{"formula": "ScPt5As", "sg": "P4/mmm", "xc": "PBEsol", "density of states within about 0.2 eV of the Fermi level [states/eV per atom]": 0.228, "shear modulus (Hill average) [GPa]": 81.36, "Young's modulus (Hill average) [GPa]": 216.8, "elastic constant C11 [GPa]": 308.2, "elastic constant C12 [GPa]": 177.5, "elastic constant C13 [GPa]": 168.2}
{"formula": "Co2PtCu4", "sg": "Imm2", "xc": "r2SCAN", "density of states within about 0.2 eV of the Fermi level [states/eV per atom]": 0.607, "spin polarisation near the Fermi level [%]": -53.64, "largest spin moment on one atom [μB]": 2.075}
{"formula": "WNiRu3", "sg": "Cm", "xc": "vdW-DF3-opt1", "density of states within about 0.2 eV of the Fermi level [states/eV per atom]": 0.831}
{"formula": "Ti3Fe2Pt", "sg": "P4/mmm", "xc": "rSCAN", "density of states within about 0.2 eV of the Fermi level [states/eV per atom]": 0.586}
{"formula": "V5Se4", "sg": "I4/m", "case": "at 12 gigapascals", "xc": "OFR2", "density of states within about 0.2 eV of the Fermi level [states/eV per atom]": 0.634}
{"formula": "HfPd8", "sg": "I4/mmm", "case": "uniaxially strained by +2% along [001]", "xc": "WC", "density of states within about 0.2 eV of the Fermi level [states/eV per atom]": 0.967}
{"formula": "FePdAl2", "sg": "P4/mmm", "case": "lattice parameters set to FeNiAl2 values", "xc": "HSE12s", "density of states within about 0.2 eV of the Fermi level [states/eV per atom]": 0.167, "mean Fermi velocity [10⁵ m/s]": 8.357}
{"formula": "Hf3B2N", "sg": "P-3m1", "case": "uniaxially strained by +2.4% along [0001]", "xc": "LDA", "density of states within about 0.2 eV of the Fermi level [states/eV per atom]": 0.322}